zinc blende GaP, Vac_P-Si_Ga associate, charge 0, atom: P with 1 Si at 2.32 Å and 3 Ga at 2.36 to 2.38 Å, 2.3 Å from the defect; r2SCAN (remark: the vacancy's electrons may be shared out unevenly); QTAIM atomic charge of P in the ground state -0.97 e; Δq_Bader(P) relative to the pristine bulk -0.17 e
clean InN(0001) 2x2, In adatom model, reaction C3H8(g) → CH(CH3)2* + H* (dissociative adsorption; CH(CH3)2 goes to the In adatom and H to the In rest atom) at an adatom and the nearest rest atom (bare In and bare In), periodic surface cell, 1.30 nm²; transition-state theory on rev-vdW-DF2//r²SCAN+rVV10 (remark: r2SCAN+rVV10 missed its lab check on barriers; its electronic state is in doubt; the path was followed in a higher electronic state); log10(rate/s⁻¹) per free site from the gas at 1 Torr, 400 °C -8.0; log10(rate/s⁻¹) per free site from the gas at 1 Torr, 550 °C -6.1; log10(rate/s⁻¹) per free site from the gas at 1 Torr, 700 °C -4.8
zinc blende Si0.5Ge0.5, interstitial vanadium atom, an ordered alloy, charge +2, spin 3/2, about Td symmetry, nucleus: Ge with 4 Si at 2.40 to 2.46 Å and 1 V at 2.82 Å, 2.82 Å from the atom with the most spin, mean of 6 alike; DD-PBE0 on HSE06 geometries; ∫(ρ↑ − ρ↓) dV over the atom's Voronoi cell 0.062 electrons
dissociation of adsorbed Ni(CH2CHCH2)2 into adsorbed Ni(CH2CHCH2) and CH2CHCH2 on mixed Ni/Si-terminated NiSi(111) precovered with 7.8 nickel atoms per nm², cell cross-section 1.16 nm^2; r²SCAN+rVV10//rev-vdW-DF2 (remark: the same calculation in rev-vdW-DF2 missed its lab check on clean surfaces' barriers; the barrier may be far too high, as the path may not begin at the reactant's lowest pose); transition-state energy relative to the gas-phase reactant -4.02 eV
solid Fe(C7H8BO2)(C5H5) (C7H8BO2 has SMILES c1cc[c-](B2OCCO2)c1), molecules packed in space group P212121, Z(primitive) = 4; r²SCAN-D4//rev-vdW-DF2 (remark: the same calculation in rev-vdW-DF2 missed its lab check on differences between like compounds); energy of sublimation in the static-lattice approximation 103.8 kJ/mol; latent heat of sublimation at 298 K 97.7 kJ/mol; D4 dispersion correction to the static sublimation energy 61.3 kJ/mol
amorphous SiO2 with a surface OH density of 4.1 nm⁻², Nb atom (in Cl3Nb; bonded to 3 Cl, and to 2 O of the surface) of the adsorbed product of the step O-H* + O-NbCl4* → (O)2NbCl3* + HCl (earlier: NbCl5 binds at O-H and loses Cl as HCl), coverage 0.69 × 10¹⁴ cm⁻²; r²SCAN ΔSCF on r²SCAN+rVV10 geometries (remark: not checked against measurements; one small patch, and a learned potential made the glass; the surface is metastable, as it has a lower form; the product may have lower forms; less sure, as electrons probably drifted into a level that the hole pulls down; less sure for a transition metal in a compound); Nb 3d5/2 core-level shift with respect to Nb bound to 5 Cl atoms in gaseous NbCl5 -0.58 eV; final-state contribution to the Nb 3d5/2 core-level shift relative to Nb bonded to 5 Cl in gas-phase NbCl5 -0.48 eV
rutile TiO2, Cu_Ti defect; DD-RSH-CAM (remark: less sure for a partly filled d or f shell; this method missed its lab check); E(1+/1-) - E_VBM 1.00 eV; E_CBM - E(1+/1-) 3.11 eV
hexagonal Ti5Si3 in P63/mcm, Rh_Si defect, element-rich limits at μi = μi(pure element) or where a vacancy formation energy reaches zero, other compounds neglected; RPBE on r²SCAN geometries (remark: not checked against measurements); heat of solution of bulk rhodium at the Ti-rich limit -0.89 eV; heat of solution of bulk rhodium at the Si-rich limit 1.11 eV